Li₂USeS₂ in C2/m was studied in DFT-r2SCAN, where its plasma frequency equals 0.35 eV, its rms Fermi velocity equals 1.15 ×10⁵ m/s, its resistivity times mean free path equals 520 ×10⁻¹⁶ Ω m², its lowest plasma frequency equals 0.16 eV, its highest plasma frequency equals 0.53 eV and its resistivity times mean free path along best axis equals 250 ×10⁻¹⁶ Ω m².